Computed values

Experimentally, AlAs (F-43m) has a smallest direct gap of 3.03 eV (zinc blende, 300 K). Within DFT-HSE06, AlAs is found to have a calculated direct gap E_g^dir of 2.87 eV.
Within DFT-HSE06, Ca2AsI [R-3m] is found to have a calculated direct gap E_g^dir of 2.64 eV, a density of 3.74 g cm⁻³ and a formation energy with respect to competing phases of -37 meV/atom.
Within DFT-HSE06, BiRb3O3 [P2_13] is found to have a calculated direct gap E_g^dir of 4.40 eV.
Within DFT-HSE06, CaSrGe [Pnma] is found to have a calculated direct gap E_g^dir of 0.87 eV, a density of 3.59 g cm⁻³ and a formation energy with respect to competing phases of -31 meV/atom.
Measurements on SnZnAg2S4 (pirquitasite, I-4) find a density of 4.822 g/cm³ (X-ray density, natural mineral). stannite-type SnZnAg2S4 was studied in DFT-HSE06, where its calculated direct gap E_g^dir equals 1.40 eV, its bandgap calculated with spin–orbit coupling (SOC) equals 1.39 eV, its density equals 4.72 g cm⁻³ and its formation energy with respect to competing phases equals 19 meV/atom.
Within DFT-HSE06, CdBeGe2As4 [I-4] is found to have a calculated direct gap E_g^dir of 1.17 eV.
ZrSnTe4 [Cmc21] was studied in r2SCAN+rVV10, where its calculated direct gap E_g^dir equals 0.41 eV.
Sr2CaLa2Ti3O12 [P1] was studied in DFT-HSE06, where its calculated direct gap E_g^dir equals 4.11 eV.
Within DFT-HSE06, PdCa4O6 [R-3c] is found to have a calculated direct gap E_g^dir of 3.60 eV.
Cu2BaSiS4 [I222] was studied in DFT-HSE06, where its calculated direct gap E_g^dir equals 2.28 eV, its bandgap calculated with spin–orbit coupling (SOC) equals 2.28 eV, its density equals 3.87 g cm⁻³ and its formation energy with respect to competing phases equals -6 meV/atom.
Zr3Pb7O20 [Cmmm] was studied in DFT-HSE06, where its calculated direct gap E_g^dir equals 1.93 eV and its bandgap calculated with spin–orbit coupling (SOC) equals 1.96 eV.
Ga2MgH2F6 [C2/m] was studied in DFT-HSE06, where its calculated direct gap E_g^dir equals 6.76 eV.
Within r2SCANh, Sc3YO6 [Ia-3] is found to have a calculated direct gap E_g^dir of 5.18 eV, a density of 4.23 g cm⁻³ and a formation energy with respect to competing phases of 34 meV/atom.
Ag2CdGeTe4 [I-4] was studied in DFT-HSE06, where its calculated direct gap E_g^dir equals 0.82 eV and its bandgap calculated with spin–orbit coupling (SOC) equals 0.57 eV.
As measured, Mg3N2 (anti-bixbyite, Ia-3) has a band gap of 2.8 eV. Mg3N2 [Pn-3m] was studied in DFT-HSE06, where its calculated direct gap E_g^dir equals 2.40 eV.
Within DFT-HSE06, K2NiF4-type ZrBa2O4 is found to have a calculated direct gap E_g^dir of 4.78 eV.
Fe2Sc2S5 [Cmc21] was studied in DFT-HSE06, where its calculated direct gap E_g^dir equals 0.91 eV.
PdDy2BaO5 [P4/mbm] was studied in DFT-HSE06 (remark: 4f levels left out), where its calculated direct gap E_g^dir equals 4.15 eV and its bandgap calculated with spin–orbit coupling (SOC) equals 3.99 eV.
Experiment gives TeSeO4 (Cc) a density of 4.927 g/cm³ (X-ray diffraction). TeSeO4 [Ima2] was studied in DFT-HSE06, where its calculated direct gap E_g^dir equals 4.44 eV, its bandgap calculated with spin–orbit coupling (SOC) equals 4.15 eV, its density equals 4.63 g cm⁻³ and its formation energy with respect to competing phases equals -22 meV/atom.
Rb2BaC2O6 [R-3m] was studied in DFT-HSE06, where its calculated direct gap E_g^dir equals 5.43 eV.
Rb3PdO2 [P41212] was studied in DFT-HSE06, where its calculated direct gap E_g^dir equals 1.79 eV.
Experimentally, MgSe (zinc blende, F-43m) has a band gap of 4.05 eV (300 K). Within DFT-HSE06, rock-salt MgSe [Fm-3m] is found to have a calculated direct gap E_g^dir of 3.59 eV.
TiMgDy2O6 [P2_1/c] was studied in DFT-HSE06 (remark: 4f levels left out), where its calculated direct gap E_g^dir equals 5.22 eV and its bandgap calculated with spin–orbit coupling (SOC) equals 5.05 eV.
InZnAgSe3 [I-42d] was studied in DFT-HSE06, where its calculated direct gap E_g^dir equals 1.27 eV.